With r²SCAN+rVV10, we obtain for the reaction Ga-O + CH3OH → Ga-OCH3 + H-O of one molecule with one Ga-O bond in a-InGaZnO4 (one bond chosen for a low-lying TS, d(Ga–O) = 1.84 Å, ∠Ga–O–Ga = 114° and 152° from this bond, 4 O on the attacked Ga, 3 Ga on the leaving O) (remark: a learned potential made the glass; other bonds change too; the attacked bond doesn't fully break) a ΔE_ZPE for the reaction (starting from the free gas and the empty glass) of 0.11 eV.
With LAK on r²SCAN geometries, we obtain for a Zn atom (bonded to 4 O; 3.57 Å from the defect) at an O vacancy (charge 0; the missing O was bonded to 2 Ga and 1 Zn; nearest metals Ga at 1.4 Å, Ga at 1.5 Å, Zn at 2.1 Å, Zn at 3.1 Å and Ga at 3.1 Å) in non-crystalline Ga-Zn oxide of metal composition Ga:Zn = 2:1 (remark: such values missed their lab check; a learned potential made the glass) a ⁶⁷Zn NMR quadrupolar coupling parameter C_Q of -22.9 MHz.
With DFT-PBEsol, we obtain for the (301) surface of Pt in Fm-3m (unreconstructed, vicinal to (100)) (remark: not checked against measurements) a workfunction of 5.54 eV. In the lab, Pt (Fm-3m) shows a work function of 5.3 eV (in vacuum).
With hybrid DFT (HSE06), we obtain for Pd_i in Y3Al5O12 garnet (remark: a lower state may be missing; this method missed its lab check on levels) a zero-phonon line (ZPL) for hole capture at q = 0 of 3.37 eV, a lattice relaxation energy for hole capture by the 0 charge state of 1.34 eV, an average phonon energy for hole capture in charge state 0 of 61 meV, a classical hole capture barrier from the configuration coordinate diagram (initial charge 0) of 0.76 eV, a photoluminescence peak energy for radiative recombination of a valence-band hole with the defect in charge state 0 of 2.02 eV and an emission FWHM at 300 K for hole capture in charge state 0 of 0.74 eV.
Calculations on a nearest-neighbor Ti_Hf–v_O pair in ferroelectric orthorhombic HfO2 (charge +1, spin 1/2, on the O site with 4 Hf at a mean 2.18 Å, about C1 symmetry, nucleus: Hf with 7 O at 2.09 to 2.24 Å, 3.69 Å from the atom with the most spin) with DD-PBE0 on HSE06 geometries (remark: hardly checked against measurements for such a metal; the electron may be partly the host's own; the isotropic part lacks core polarization) yield a ¹⁷⁷Hf Fermi contact hyperfine interaction of 7.89 MHz and a ¹⁷⁷Hf anisotropic hyperfine parameter b (A∥ = a + 2b) of 0.40 MHz.
With r²SCAN+rVV10 on r²SCAN geometries, we obtain for the recoil ejection of AlF from the surface of initially clean Al(111) with 3.6 F atoms added per nm² (kick along the outward normal to the group AlF as a whole with ligands that it shared with its neighbours, which has 8 Al-Al and 1 F-Al bonds to the surface and whose Al lies 3.72 Å below the highest atom, 0.83 nm² cell at 0 K) (remark: the same calculation in r2SCAN missed its lab check on differences between elements' cohesive energies) an energy required to fully detach neutral AlF without re-optimisation of either fragment of 4.03 eV.
With DFT (r2SCAN), we obtain for Ir_i in amorphous GeS2 (most stable site in each amorphous cell, cell-averaged) (remark: not checked against measurements; a learned potential made the glass; the guest binds to a flaw of the glass in some cells) a (0/+) thermodynamic transition level above the valence band edge of 0.33 eV and a (-/0) thermodynamic transition level above the valence band edge of 0.66 eV.
Calculations on C_O in fluorite CeO2 with DD-RSH-CAM (remark: this charge state isn't settled) yield a C–O nearest-neighbour bond length for charge +6 of 1.27 Å, a C displacement from the ideal lattice site, charge state +6 of 1.34 Å, a C–O nearest-neighbour bond length for charge +4 of 1.28 Å, a C displacement from the ideal lattice site, charge state +4 of 0.86 Å, a C–O nearest-neighbour bond length for charge +1 of 1.27 Å and a C displacement from the ideal lattice site, charge state +1 of 0.55 Å.